At the r2SCAN level, monoclinic NaZrVO5 in No. 15 shows an atomic volume of 13.9 A^3/atom.